Computed values

formula  symmetry  functional  remark  incompressibility [GPa]
RbCdIrI4Cl2  C2  DFT-PBEsol  -  14
Mo$_{3}$TaTi$_{2}$  Cmm2  EAM (force field)  -  184
Ga3As3Te4Se2  P-1  PET-OMAD-S (machine-learned potential)  -  53
InRh$_{2}$Fe  P4/mmm  N12  -  182
Mg$_{4}$CsP$_{3}$  P4/mmm  PET-OMat-S (machine-learned potential)  -  30
ScZr4Cd  Cmmm  DFT-r2SCAN  doubtful: it relaxed to a cell whose proportions differ from the given one's by over 8%  78
WSrMg$_{2}$O$_{6}$  C2/m  PET-MAD-S 1.6 (machine-learned potential)  -  132
ZrLuGe  P4/nmm  PET-OMAD-S (machine-learned potential)  -  84
Mg$_{5}$Sr  P6/mmm  DFT-HSE06  -  30
CuInLa$_{2}$  Fm$\bar{3}$m  BEEF-vdW  -  47
PbRhHfLi  F$\bar{4}$3m  DFT-PBEsol  -  130
AuSbS$_{2}$  Pm  BEEF-vdW  -  11
NiAg2In4  R-3m  SevenNet-0 (machine-learned potential)  -  59
Tl$_{2}$PdCl$_{6}$  Fm$\bar{3}$m  DFT-HSE06  -  14
MoNbZr  Imma  DFT-PBEsol  -  175
ZnRhNiTa  I$\bar{4}$m2  SevenNet-l3i5 (machine-learned potential)  doubtful: it relaxed to a cell whose proportions differ from the given one's by over 8%  195